CaAu2InS4 (No. 121)
functional: HSEsol
DOS within ~0.2 eV of EF: 0.121 states/eV per atom

BaAuAl6 (No. 123)
functional: rSCAN
DOS within ~0.2 eV of EF: 0.248 states/eV per atom

CaNiAg (No. 74)
functional: LDA
DOS within ~0.2 eV of EF: 0.482 states/eV per atom

Bi2Te3-type In2Te3 (R-3m), +4.5% uniaxial strain along [11-20]
functional: rVV10
DOS within ~0.2 eV of EF: 0.354 states/eV per atom
energy difference ΔE with respect to the unstrained lattice: 8.290 meV per atom
uniaxial stress (tension positive): 1.767 GPa